First-principles data

r²SCAN run on La4MgNi (F-43m), (311) surface, no spin finished: surface energy σ = 0.8 J m-2
r²SCAN run on cubic RaTaO3 (210) (#221) finished: surface energy σ = 1.2 J m-2
r²SCAN run on rhombohedral SrZr2CN2 (10-17) (#166) finished: surface energy σ = 1.6 J m-2
r²SCAN run on tetragonal Ag5Cu2I8 (111) (#111) finished: surface energy σ = 0.1 J m-2
PBEsol run on MgTi2O4 (Cmcm), (130) surface finished: surface energy σ = 1.2 J m-2
r²SCAN run on tetragonal MgCuGa2 (111) (#123) (remark: perhaps lowered by a distortion) finished: surface energy σ = 0.6 J m-2
r²SCAN run on hexagonal Zr4SiC3 (20-23) (#194) finished: surface energy σ = 2.3 J m-2
r²SCAN run on Ba3ZnO4 (Pmm2), (010) surface finished: surface energy σ = 0.5 J m-2
r²SCAN run on tetragonal AgCuCdSiSe4 (110) (#82) (remark: may be polar) finished: surface energy σ = 0.5 J m-2
r²SCAN run on CdZnO2 (I-42d), (102) surface finished: surface energy σ = 1.0 J m-2
r²SCAN run on CaGeO3 (I41/a), (001) surface (remark: may be polar) finished: surface energy σ = 1.4 J m-2
r²SCAN run on tetragonal ZrWSi (001) (#129) finished: surface energy σ = 2.0 J m-2